{"formula": "interstitial B at the coincidence interface of NiAl(110) with two sheets of graphene", "case": "most stable interstitial site, one solute atom per 1.04 nm², matched at 9:20 surface cells, rotated by 30°, graphene strained by 0.8% and -1.2%", "xc": "r2SCAN+rVV10", "remark": "not checked against measurements; an idealized interface, with no sites tried inside the graphene", "E_segr vs interstitial solute in bulk NiAl (<0 = bound) [eV]": -2.36}
{"formula": "interstitial N at the NiAl(110)/O-terminated α-quartz SiO2(0001) interface", "case": "areal solute density 1/1.74 nm⁻², commensurate 15:8 surface cells, θ = 30°, ε(SiO2) = 2.9%, 0.8%", "xc": "r2SCAN", "remark": "not checked against measurements; an idealized interface, with no sites tried inside the SiO2; the partner has distorted", "segregation energy for the energetically preferred site, interstitial solute in bulk NiAl as reference (negative = stable segregation) [eV]": -2.63}
{"formula": "interstitial C at the Σ7 (321)[-111] symmetric tilt grain boundary in CsCl-type NiAl", "case": "one segregated atom for every 0.92 nm² of boundary", "xc": "PBEsol", "remark": "not checked against measurements", "segregation energy for the energetically preferred site, interstitial solute in bulk NiAl as reference (negative = stable segregation) [eV]": -1.76}
{"formula": "interstitial O at the NiAl(110)/Ta-terminated WC-type TaN(0001) interface", "case": "areal solute density 1/1.51 nm⁻², commensurate 13:20 surface cells, θ = 16.1°, ε(TaN) = 1.5%, -0.6%", "xc": "PBEsol", "remark": "not checked against measurements; an idealized interface, with no sites tried inside the TaN", "segregation energy for the energetically preferred site, interstitial solute in bulk NiAl as reference (negative = stable segregation) [eV]": -2.49}